Simulation summary

crystal  space group  case  theory  remark  g(E_F), electronic density of states per atom at the Fermi level [states/(eV atom)]
tungsten (W)  Im-3m  free-standing [110] NW (diameter 0.8 nm), 14 atoms per period  PBEsol + non-self-consistent spin-orbit coupling on rescaled r²SCAN geometries  functionals differ widely on its moments  1.06